| compound | system | functional | remark | mean cation Bader charge in cation plane 7 [e] | mean cation Bader charge in cation plane 8 [e] |
|---|---|---|---|---|---|
| TiN/o-Hf0.5Zr0.5O2/TiN stack in short circuit ((001)-oriented Pca2_1 film, Ti-terminated (111) electrodes) | 8 cation planes thick, ordered alloy, rock-salt TiN strained to fit the film, abrupt single-domain model, polarization counted from cubic fluorite, polarized from bottom to top, with one added O atom between cation planes 7 and 8 from the bottom, one per 79 Å², neutral cell, planes counted from the interface that the polarization points away from | r2SCAN+rVV10 | not checked against measurements; the added atom left the layer that it was put in; the film became distorted at an interface | 2.64 | 1.98 |